The (111) face of cupric nitrate (P4$_1$2$_1$2) was studied in r²SCAN+U+rVV10, where its surface energy equals 0.1 J/m².
Within r²SCAN+rVV10, the (001) face of Pt$_3$Rh$_6$Se$_{16}$ (P2/m) is found to have a surface energy of 0.5 J/m².
The (100) face of Hf$_{15}$N$_{16}$ (Im-3m) was studied in r2SCAN meta-GGA, where its surface energy equals 1.6 J/m².
The (010) face of CsTi$_{16}$Sb$_{18}$ (Pmm2) was studied in r²SCAN+rVV10, where its surface energy equals 0.3 J/m².